r2SCAN+U predicts that GaInO5Ti in P-1 has a calculated density of 5.85 g/cm^3.